Simulation summary

SOGGA gives a neutral S interstitial in BaZnOS (space group Pca21) (32-atom cell, from the pure elements) (remark: doubtful: it includes the strain energy of another functional's geometry) an E_f of 0.34 eV.

r²SCAN-L gives FeCo4Pd3Pt2 (space group Pmmm) a mean density of states in a window of roughly ±0.4 eV centred on EF of 0.948 states/eV per atom, a spin polarization near the Fermi level of -65.52 % and a largest single-site spin moment (m_max) of 3.033 Bohr magnetons.

DFT-PBEsol predicts that a neutral O vacancy in AuCoO2 (space group R-3m) (28-atom cell) has a computed widest DOS gap near the Fermi level EF of 0.251 eV and a computed energy gap between occupied and unoccupied states of 0.251 eV.

r²SCAN+SOC predicts that Ge3Te4(110) (space group C2/m) (11.4 Å thin film) has a computed bandgap of 0.00 eV.